With MACE-MPA-0 (machine-learned potential), we obtain for Mo2ZrN (space group Cmmm) (remark: without LO-TO splitting) a highest phonon wavenumber at q = 0 (without LO–TO splitting) of 366 cm-1. With r2SCAN, we obtain for Ca6TiS8 (space group Fm-3m) (remark: without LO-TO splitting) a highest phonon wavenumber at q = 0 (without LO–TO splitting) of 292 cm-1. Calculations on AgAlB4 (space group Immm) with PBEsol (remark: without LO-TO splitting) yield a highest phonon wavenumber at q = 0 (without LO–TO splitting) of 846 cm-1. Calculations on K2BeO2 (space group I4/mmm) with r2SCAN (remark: without LO-TO splitting) yield a highest phonon wavenumber at q = 0 (without LO–TO splitting) of 1466 cm-1.